YNi (space group Pm-3m) | DFT (r2SCAN) | calculated bandgap 0.00 eV
ordered In0.2Al0.8Sb0.8As0.2 (space group Cm, no. 8) | r2SCAN+rVV10 | calculated bandgap 1.08 eV
CuHg2InSe4 (space group I-42m, no. 121), keeping the CuHg2GaSe4 lattice | r2SCANh | calculated bandgap 0.32 eV
CdF4Tl2 (space group I4/mmm, no. 139), keeping the Tl2ZnF4 lattice | EV93 | calculated bandgap 3.56 eV